DFT results

Formula, Symmetry, Case, experiment, Functional, Remark, Result
NbTe₄W, P6̄m2, "Sb_Nb, 1 in every 4 substituted", -, LDA, doubtful: it includes the strain energy of another functional's geometry, substitutional energy 2.55 eV
FeNiSi₄, R3̄m, -, -, LDA, -, compression modulus 192 GPa
lautite (AsCuS), -, "(100)-oriented surface, 5.7 Å thin film", -, PBEsol, doubtful: it includes the strain energy of another functional's geometry, surface energy per unit area 0.55 J m⁻²
hcp nickel (0001), -, 18.1 Å thin film, "bulk Ni (Fm-3m): band gap = 0 eV (a metal, no gap)", LDA, -, calculated energy gap 0.00 eV
cubic calcium difluoride, -, -, a = 5.46 Å (cubic), r²SCAN, -, cell parameter a 5.439 angstrom
AlGaIn₂P₄ (010), Cm, 8.0 Å thin film, -, HSE06@PBE, -, E_vac − E_VBM 5.92 eV
BiSb3Se6, -, sheet, -, PBEsol, -, E_vac − E_VBM 5.49 eV
CaCo₄O₈, R3̄m, -, -, PBE, -, cell parameter a 5.648 angstrom; cell length c 16.41 angstrom
RbC8, P6/mmm, "(10-10) surface, 8.5 Å film", -, LDA, -, surface energy per unit area 3.12 J m⁻²
HfMoN2, P-6m2, "neutral Hf vacancy, 32-atom cell, from the pure elements", -, RPBE, doubtful: it includes the strain energy of another functional's geometry, defect formation energy 2.51 eV
GeSbZr (101), P4/nmm, 13.8 Å thin film, -, PBEsol, -, surface energy per unit area 1.36 J m⁻²
AlInN₂ (112̄0), P3m1, 8.3 Å thin film, -, PET-MAD-S 1.6 (machine-learned potential), -, surface energy per unit area 1.49 J m⁻²
HfSSe₃Ta, Cm, "two-dimensional crystal, 2 layers thick", -, r²SCAN+D3(BJ), doubtful, work function Φ 5.03 eV
BST 50/50, P4mm, "V_Ti[0] (5-fold site), 30-atom supercell", -, PBE, -, average outward displacement of the defect's nearest neighbors 0.162 angstrom; displacement d_max of the most displaced host atom 0.243 angstrom
CHfNZr (112̄0), R3m, 9.7 Å thin film, -, r²SCAN, -, work function Φ 3.05 eV
Ba₂O₆TiZr, Fm3̄m, -, -, SevenNet-0 (machine-learned potential), -, volume 14.2 Å³ per atom
CaHfO₂Te (100), I4mm, 7.6 Å thin film, -, HSEsol, -, CBM depth below vacuum 1.68 eV
As₃NSi₃ (0001), P6₃/m, 9.6 Å thin film, -, PBEsol+D3(BJ), -, CBM depth below vacuum 4.02 eV
Al₂As₃In, P3m1, "Pb_Al (site 1 of 2), biaxial ε∥ = -1% in (0001) ({111} in cubic indices), 1/8 substitution", -, AM05, doubtful: it includes the strain energy of another functional's geometry, substitutional energy 1.83 eV
NiPtZn₂ (110), Pmmm, 10.7 Å thin film, -, vdW-DF-cx, -, mean density of states in a window of roughly ±0.2 eV centred on EF 0.377 states/eV per atom
CdGa₄MgO₈, F4̄3m, "V_O[0] (next to 1 Cd and 3 Ga), 28-atom simulation cell, with respect to the elemental phases", -, PBE, -, defect formation energy 3.52 eV
Hg₂Te₃Zn (010), Imm2, 20.6 Å thin film, -, PBE+D3, -, CBM depth below vacuum 4.38 eV
Ba₄NbO₁₂Sc₂Ta, I4/mmm, -, -, MACE-MPA-0 (machine-learned potential), -, compression modulus 144 GPa
LiNaClBr, R3m, under -1.5% of biaxial strain in the (0001) plane, -, PBE, -, cell parameter a 3.893 angstrom; cell length c 19.75 angstrom
CuPt-ordered InAlP2, R3m, "(11-20) surface, 16.2 Å film", -, PET-MAD-S 1.6+D3(BJ) (machine-learned potential), -, surface energy per unit area 0.94 J m⁻²
L12 Pd₃Sn (111), Pm3̄m, 6.9 Å thin film, -, LDA, -, work function Φ 5.08 eV
indium monoantimonide, -, "V_In[0], 32-atom supercell", -, PBE, -, average outward displacement of the defect's nearest neighbors -0.456 angstrom; displacement d_max of the most displaced host atom 0.456 angstrom
As₃Ga₃In₂P₂ (010), Imm2, 8.1 Å thin film, -, LDA, doubtful: it includes the strain energy of another functional's geometry, surface energy per unit area 0.78 J m⁻²
Ga5AlN6, P31m, "(10-10) surface, 4.8 Å film", -, PBE0@PBE, -, E_vac − E_VBM 6.79 eV
AlInSb₂ (112̄0), R3m, 11.2 Å thin film, -, MS2, -, E_vac − E_VBM 4.87 eV
gallium(III) antimonide, -, -, "band gap = 0.68 eV (zinc-blende, direct)", PBE+D4, doubtful: so small a gap may close between the k-points, calculated energy gap 0.02 eV
alpha-quartz germanium(IV) oxide (0001), P3₁21, 7.7 Å thin film, -, PBE+D3(BJ), -, E_vac − E_VBM 8.16 eV